Within PET-MAD-S 1.6 (machine-learned potential), a sheet of CuBr is found to have a mean in-plane stiffness (2D Young's modulus) of 24.93 N/m. Within DFT-PBEsol, an ultrathin sheet of HgZnBr₄ is found to have a mean in-plane stiffness (2D Young's modulus) of 20.17 N/m.